Calculations on (cyclopentadienyl)tris(dimethylamido)hafnium adsorbed on (110)-oriented W with a (2×1) superstructure of O in threefold hollows (one O per two surface W atoms) (1.13 nm² periodic slab model) with r²SCAN+rVV10 (remark: crowded by its periodic images) yield a shortest distance from the molecule's Hf to the surface's W of 3.27 Å.